Simulation summary

Calculations on Zn₈Au₃ (space group C2/m) with r2SCAN meta-GGA yield a mean distance from Zn to its 12 nearest neighbours of 2.757 Å.

Calculations on Pd₅Ir₂Zn (space group Imma) with r2SCAN meta-GGA yield a mean distance from Zn to its 12 nearest neighbours of 2.743 Å.